Compound, Space group, System, Functional, Average DOS within approximately ±0.2 eV of the Fermi level [states/eV per atom]
HfTi7N4, Imm2, "(010) surface, 6.9 Å film", HISS, 0.344
LaPdHg, P-62m, "(10-10) surface, 13.4 Å film", PBEsol, 0.777